DFT results

Calculations on Ge₄Ni₃ (space group C2/m, #12) with MACE-MPA-0 (machine-learned potential) yield a volume per atom of 15 Å^3/atom.